{"formula": "InGa4N4Sb", "sg": "Imm2", "xc": "r2SCAN", "N(E) within ~0.4 eV of EF [states/eV per atom]": 0.093}
{"formula": "BaAu2Ga2", "sg": "I4/mmm", "case": "neutral H at an interstitial site, 25-atom cell", "xc": "MS0", "N(E) within ~0.4 eV of EF [states/eV per atom]": 0.461}